Calculated properties

crystal & symmetry & system & theory & result \\
\hline
CsRbH$_{2}$S$_{2}$ & Pm & - & DFT (r2SCAN) & static dielectric constant 7 \\
Sc$_{2}$AlN$_{3}$ (scandium aluminum nitride) & Immm & - & PET-MAD-S 1.6 (machine-learned potential) & volume 10 Å³/atom \\
chromium diselenide & R$\bar{3}$m & - & rVV10 & lowest optical phonon at the zone centre (negative if imaginary) 132.3 cm⁻¹ \\
KPN₂ & #227 & - & DFT (PBEsol) & static dielectric constant 17 \\
Sr-Mg-Cu compound SrMgCu$_{2}$ & R3m & - & HSEsol & density of states within about 0.2 eV of the Fermi level 0.398 states/eV per atom; mean Fermi velocity 7.214 10⁵ m/s \\
ordered In$_{1.5}$Al$_{0.5}$S$_{3}$ & Cm & - & DFT-LDA & volume 22 Å³/atom \\
SnTaNbO$_{6}$ (tin tantalum niobium oxide) & Cm & +1% biaxial (001) strain at constant perpendicular cell length & DFT-LDA & energy relative to the unstrained cell 2.584 meV/atom; mean in-plane stress, positive in tension 2.890 GPa \\
Zr-Ni-Al compound ZrNi$_{6}$Al & P4/mmm & - & DFT (r2SCAN) & volume 12 Å³/atom \\